Simulation summary

3C-silicon carbide, point defect Sn$_\text{C}$, electrically neutral
functional: r2SCAN + T-matrix and Boltzmann transport
remark: this method missed its lab check; may not be converged in the phonon mesh; rough, as it's largely extrapolated to long waves
phononic thermal conductivity at 300 K with 1 × 10²¹ defects per cubic centimetre: 58.0 W/(m K)